| Formula | Symmetry | System | Method | Remark | Highest phonon wavenumber at q = 0 (without LO–TO splitting) [cm⁻¹] |
|---|---|---|---|---|---|
| MoNi<sub>9</sub>As<sub>2</sub> | No. 123 | - | MACE-MPA-0 (machine-learned potential) | without LO-TO splitting | 218 |
| TaIr<sub>7</sub> | No. 225 | - | PET-MAD-S 1.6 (machine-learned potential) | without LO-TO splitting | 203 |
| PrPtPdGa | No. 186 | - | PET-OMat-S (machine-learned potential) | without LO-TO splitting | 176 |
| Mg2PdO4 | Cmmm | - | MACE-MPA-0 (machine-learned potential) | without LO-TO splitting | 482 |
| C8H7BrO2Ru | P-1 | at 6 GPa | PET-MAD-S 1.6+D3(BJ) (machine-learned potential) | without LO-TO splitting | 3337 |
| AgSbO<sub>2</sub> | No. 166 | - | HSE06 | without LO-TO splitting | 665 |
| CsNa2AsSe4 | I-42m | - | r²SCAN | without LO-TO splitting | 290 |
| Cd<sub>2</sub>SnGeP<sub>2</sub>Sb<sub>2</sub> | No. 5 | - | PET-OMat-S (machine-learned potential) | without LO-TO splitting | 300 |
| K2HfTaO6 | P4/mmm | - | r²SCAN | without LO-TO splitting | 816 |
| Ag<sub>5</sub>Cu | No. 123 | - | MACE-MPA-0 (machine-learned potential) | without LO-TO splitting | 171 |
| Ti<sub>2</sub>WCr<sub>3</sub> | No. 123 | - | PBEsol | without LO-TO splitting | 294 |
| Ti<sub>2</sub>NbMo<sub>3</sub> | No. 166 | - | PBEsol | without LO-TO splitting | 365 |
| RbNaRuF<sub>6</sub> | No. 149 | - | PBEsol | without LO-TO splitting | 582 |
| SrY<sub>2</sub>Te<sub>4</sub> | No. 10 | - | PET-OMAD-S (machine-learned potential) | without LO-TO splitting | 188 |
| Nb<sub>4</sub>Ru<sub>5</sub>Cu | No. 12 | - | PBEsol | without LO-TO splitting | 254 |
| Pd6NiBi | P4/mmm | - | LDA | without LO-TO splitting | 229 |